Computed values

r2SCAN ΔSCF on r2SCAN+rVV10 geometries gives a Xe atom (bonded to La of the surface) of reacted XeF2 (split into Xe (on La) and 2 × F (on La)) on adsorbate-free hexagonal La2O3(0001) (coverage 0.83 × 10¹⁴ cm⁻²) (remark: not checked against measurements; other products may be lower; a little less sure, as it converged slowly) a xenon 3d5/2 core-electron binding energy shift (ΔCEBE) from Xe bonded to 2 F in gaseous XeF2 of -3.55 eV and a final-state relaxation contribution to the Xe 3d5/2 chemical shift from xenon bonded to 2 fluorine atoms in the free XeF2 molecule of -1.06 eV.